Within r2SCAN, S_O in monoclinic hafnia is found to have a metastable transition level ε(5+/4+) measured from the VBM of -0.29 eV, a metastable transition level ε(4+/3+) measured from the VBM of 1.09 eV, a metastable transition level ε(3+/2+) measured from the VBM of 0.25 eV, a metastable transition level ε(2+/1+) measured from the VBM of 1.58 eV and a metastable transition level ε(1+/0) measured from the VBM of 0.88 eV.

Within PBE0, the (Fᵢ–N_O) defect complex in m-zirconium dioxide (remark: N_O–F_i(+3) can rearrange into a lower defect; the host may rearrange around N_O–F_i(+3); N_O–F_i can rearrange into a lower defect) is found to have a metastable transition level ε(3+/2+) measured from the VBM of 2.34 eV.

The (Zn_Ga–C_O) defect complex in beta-gallium(III) oxide in C2/m was studied in HSE06, where its metastable transition level ε(1+/0) measured from the VBM equals 2.53 eV and its metastable transition level ε(1+/0) measured down from the CBM equals 1.65 eV.

Within HSE06, a vacancy of Ga next to interstitial H in InGaZnO4 in P2/m (an ordered alloy) (remark: the host may rearrange around v_Ga–H_i(0)) is found to have a metastable transition level ε(0/1-) measured from the VBM of 1.20 eV and a metastable transition level ε(0/1-) measured down from the CBM of 1.78 eV.

The (C_Si–As_Si) defect complex in alpha-quartz silica was studied in HSE06, where its metastable transition level ε(1+/0) measured from the VBM equals 4.20 eV and its metastable transition level ε(1+/0) measured down from the CBM equals 3.58 eV.

Within r2SCAN, Ga on Hf's site next to Ga on Hf's site in HfZrO4 in Pc (an ordered alloy) (remark: some electrons of Ga_Hf–Ga_Hf(-4) may be the host's own) is found to have a metastable transition level ε(3-/4-) measured from the VBM of 4.23 eV.

The (N_O–Cl_O) defect complex in corundum (aluminum oxide) was studied in HSE06, where its metastable transition level ε(3+/2+) measured from the VBM equals 0.60 eV and its metastable transition level ε(3+/2+) measured down from the CBM equals 7.51 eV.

The (Va_Si–P_Si) defect complex in zircon-type hafnium silicate was studied in r2SCAN (remark: P_Si–v_Si can rearrange into a lower defect), where its metastable transition level ε(0/1-) measured from the VBM equals 2.16 eV and its metastable transition level ε(1-/2-) measured from the VBM equals 1.68 eV.